First-principles data

Formula; Space group; System; Functional; Remark; Result
tetragonal NaAgTlAlS₄; I4̄, #82; -; PET-OMat-S (machine-learned potential); without LO-TO splitting; top zone-centre optical mode 402 cm-1
tetragonal Sn-Pb-Bi compound Sn₂PbBi₂; I4/mmm, #139; -; optB86b-vdW; -; enthalpy of formation 0.07 eV/atom
Cs3RhF6; C2/m; +1% uniaxial strain along [010]; B3PW91; -; computed E_g 4.79 eV
MgAlInS2Te2; C2; -; DFT-r2SCAN; -; computed direct band gap 1.959 eV